Ni₃CuRh₆Ru₆ in Fmm2
functional: r2SCAN
near-Fermi-level density of states (DOS, window half-width ≈ 0.4 eV): 1.271 states/eV per atom

Co₄V₃TaGe₄ in Cc
functional: HSE06
near-Fermi-level density of states (DOS, window half-width ≈ 0.4 eV): 0.312 states/eV per atom

HfNi6Ge6 in P6/mmm
functional: HSE12s+SOC
near-Fermi-level density of states (DOS, window half-width ≈ 0.4 eV): 0.402 states/eV per atom

PtPdB in Fdd2
functional: TM
near-Fermi-level density of states (DOS, window half-width ≈ 0.4 eV): 0.270 states/eV per atom

In₂AlSb₃ in Imm2, +1% uniaxial strain along [100]
functional: r2SCAN
near-Fermi-level density of states (DOS, window half-width ≈ 0.4 eV): 0.321 states/eV per atom
elastic strain energy: 1.016 meV atom⁻¹
longitudinal stress in uniaxial tension (+) or compression (−): 1.297 GPa

TaVAl6 in Cmmm
functional: PBEsol
near-Fermi-level density of states (DOS, window half-width ≈ 0.4 eV): 0.248 states/eV per atom
ΔE vs. P4/mmm order: 1.127 meV atom⁻¹

W₃CrTa₄N₄ in I4mm, +1.5% biaxial strain in the (001) plane
functional: HISS
near-Fermi-level density of states (DOS, window half-width ≈ 0.4 eV): 0.228 states/eV per atom
elastic strain energy: 12.01 meV atom⁻¹
average in-plane stress (tensile positive): 10.76 GPa

Au₂Cr in I4/mmm, +2.4% uniaxial strain along [001]
functional: LDA (VWN)
near-Fermi-level density of states (DOS, window half-width ≈ 0.4 eV): 0.730 states/eV per atom
maximum local spin moment: 3.281 μB

PtTaTe₅ in Cmcm, +3% biaxial strain in the (010) plane
functional: LDA
near-Fermi-level density of states (DOS, window half-width ≈ 0.4 eV): 0.347 states/eV per atom

CoV₁₁ in Immm, +1.2% uniaxial strain along [001]
functional: HSE06
near-Fermi-level density of states (DOS, window half-width ≈ 0.4 eV): 0.889 states/eV per atom
elastic strain energy: 0.801 meV atom⁻¹
longitudinal stress in uniaxial tension (+) or compression (−): 1.737 GPa

Al₃In₂Sc₂Sb₇ in Cm
functional: r2SCAN
near-Fermi-level density of states (DOS, window half-width ≈ 0.4 eV): 0.423 states/eV per atom

Cd₂Hg₅Te₇ in R3̄m
functional: BEEF-vdW
near-Fermi-level density of states (DOS, window half-width ≈ 0.4 eV): 0.506 states/eV per atom